First-principles data

crystal	space group	case	method	remark	result
Ti2AgCu	No. 99	(110)-oriented surface, 4.5 Å film	DFT (LDA)	-	electron work function 4.4 eV
Hf2ZrCN2	No. 44	(010)-oriented surface, 9.2 Å film	DFT-PBE	-	E_surf 1.5 J/m²
ScGe2SbS5	No. 156	-	rev-vdW-DF2	-	calculated min. direct gap 0.836 eV
HfZrCl8	No. 3	-	PBE+D3(BJ)	doubtful	volume 27 Å3/atom
PbSn4SeTe4	I4/mmm	Sb substituting for Te (next to 6 Sn), 12.5% Sb	DFT-PBE	-	calculated HOMO-LUMO gap 0.000 eV
diamond-cubic Ge	No. 227	(110)-oriented surface, 4.0 Å film, hydrogen-capped	DFT-PBE	-	IP 4.9 eV
AlAs	No. 119	Ge incorporated on the As sublattice, under -1% of biaxial strain in the (001) plane, 1 in 27	DFT-PBEsol	doubtful	substitution energy 1.9 eV
Al4SnGeSi2O14	No. 8	-	HSE06@PBE	-	calculated E_gap 4.8 eV